Computed values

orthorhombic copper germanide, ε = +2% along [100], all other strain components zero / optB88-vdW / calculated energy gap: 0.00 eV
ZrI2 [R-3] / PET-MAD-S 1.6 (machine-learned potential) (remark: doubtful: it includes the strain energy of another functional's geometry) / heat of formation: -1.11 eV atom⁻¹ [expt.: ZrI2 (phase not stated): formation enthalpy -259 kJ/mol, or -0.895 eV/atom (298 K)]